Q: What does DFT-r2SCAN give for BaSrY4O8 [Pmc21] (remark: signs depend on the cell's orientation)?
A: The SHG coefficient d33 is 0.16 pm/V, the SHG coefficient d32 is -0.06 pm/V and the SHG coefficient d31 is -0.03 pm/V.

Q: What does DFT-r2SCAN give for GaMn [R3̄m] (at 600 K)?
A: The cutoff frequency for 50% of the phonon heat transport in 100 nm grains is 50 cm-1 and the cutoff frequency for 90% of the phonon heat transport in 100 nm grains is 162 cm-1.

Task: estimate the DFT-r2SCAN result for LaHfNbO6 [P-31c] (at 300 K).
Answer: κ_ph 3.5 W/m·K, lattice thermal conductivity κ_pure of isotopically pure material 3.5 W/m·K, lattice thermal conductivity κ_L for 100 nm grains 2.8 W/m·K, lattice contribution to the thermal diffusivity 1.5 mm²/s, volumetric heat capacity at constant volume 2.26 MJ/(m³ K) and heat-capacity-weighted anharmonic phonon linewidth as a percentage of frequency 2.9

Task: estimate the DFT-r2SCAN result for CaLa2PdO6 [P21/c] (at 600 K).
Answer: a-axis κ_ph within one 100 nm crystallite 1.6 W/m·K, κ_L ∥ b (within one 100 nm grain) 1.5 W/m·K and c-axis κ_ph within one 100 nm crystallite 1.5 W/m·K

Q: What does DFT-r2SCAN give for beta-lead(IV) oxide (at 600 K)?
A: The κ_ph is 5.8 W/m·K, the lattice thermal conductivity κ_pure of isotopically pure material is 5.8 W/m·K, the lattice thermal conductivity κ_L for 100 nm grains is 4.7 W/m·K, the lattice contribution to the thermal diffusivity is 2.1 mm²/s, the volumetric heat capacity at constant volume is 2.78 MJ/(m³ K) and the heat-capacity-weighted anharmonic phonon linewidth as a percentage of frequency is 4.8.

Q: What does DFT-r2SCAN give for Ac₄O₂S₃F₂ [P3̄m1]?
A: The rms thermal displacement of F atoms parallel to c at 298 K is 0.136 Å and the √⟨u_⊥c²⟩ of F at 298 K is 0.082 Å.

Task: estimate the r2SCAN with spin–orbit coupling result for mobile electrons in Bi₂BaO₆ [P3̄1m].
Answer: Seebeck coefficient at 900 K and a carrier concentration of 1e+18 cm⁻³ -549 μV K⁻¹, Seebeck coefficient at 900 K and a carrier concentration of 1e+19 cm⁻³ -353 μV K⁻¹ and Seebeck coefficient at 900 K and a carrier concentration of 1e+20 cm⁻³ -170 μV K⁻¹

Q: What does r2SCAN+rVV10 give for BiMgO2F [P4mm] (remark: without LO-TO splitting)?
A: The ω_max(Γ) is 593 cm-1.

Task: estimate the r2SCAN+rVV10 result for rock-salt lanthanum phosphide [Fm3̄m].
Answer: average second-order on-site IFC of La atoms 114 N/m and average second-order on-site IFC of P atoms 88 N/m

Task: estimate the DFT-r2SCAN result for Hf₄CN₃ [Pm3̄m].
Answer: Raman scattering efficiency of the most intense mode 0 ×10⁻⁹ per cm per sr and differential Raman cross section per unit volume summed over all lines 0 ×10⁻⁹ per cm per sr

Q: What does DFT-r2SCAN give for Ba₃Pb₂B₃O₉Cl [C222₁] (remark: signs depend on the cell's orientation)?
A: The SHG coefficient d14 is 0.95 pm/V.

Task: estimate the r2SCAN+U result for K2FeF5 [C2/m].
Answer: formation energy -2.92 eV per atom

Q: What does r2SCAN+rVV10 give for ZrHfBa₂S₆ [Fm3̄m]?
A: The average volume per atom is 24.9 Å³/atom.

Q: What does r2SCAN and r2SCAN+rVV10 give for selenium disulfide [P1] (remark: signs depend on the cell's orientation)?
A: The electronic contribution to the Pockels coefficient r62 is 2.36 pm/V, the electronic contribution to the Pockels coefficient r21 is 1.90 pm/V, the electronic contribution to the Pockels coefficient r22 is 1.12 pm/V, the electronic contribution to the Pockels coefficient r52 is -1.39 pm/V, the electronic contribution to the Pockels coefficient r63 is -1.56 pm/V and the electronic contribution to the Pockels coefficient r41 is -1.12 pm/V.

Q: What does DFT-HSE06 give for alluaudite-type AgMn₃H₂As₃O₁₂?
A: The high-frequency dielectric constant is 3.28, the refractive index n is 1.81, the optical anisotropy Δn is 0.032, the sub-bandgap reflectance is 0.083 and the optical polarizability is 25.7 Å³ per formula unit.

Q: What does DFT-r2SCAN give for Cu2GeS3 [Cmc21]?
A: The max. thickness-shear k² is 0.4 %, the largest effective transverse piezoelectric coefficient of a clamped film is 0.17 C/m² and the maximum harvesting FOM (e_31,f)²/(ε_0ε_r) is 0.27 GPa.